DFT results

compound & space group & system & method & remark & result \\
\hline
monoclinic IGZO (InGaZnO$_{4}$) & #10 & N$_\text{O}$-V$_\text{Zn}$ pair, Ga and Zn ordered in rows, charge -2, spin 1/2, on the O site with 2 Ga and 2 Zn at a mean 2.03 Å, about Cs symmetry, nucleus: In with 6 O at 2.14 to 2.23 Å, 3.1 Å from the atom with the most spin & DD-PBE0 on HSE06 geometries & the isotropic part lacks core polarization & ¹¹⁵In isotropic hyperfine constant -41.2 MHz; ¹¹⁵In dipolar hyperfine coupling T (A∥ = A$_{iso}$ + 2T) 0.28 MHz \\
densified amorphous SiO2 & - & one N2 molecule, at one cell's lowest site, centred 2.83 Å from the nearest atom of the undisturbed glass, closest contact N to O 2.70 Å & r²SCAN+rVV10 & not checked against measurements; the glass is a bond-switching model & solution energy (relative to the free gas, negative if bound) 0.03 eV; zero-point energy (ZPE) contribution to the energy of solution 0.04 eV \\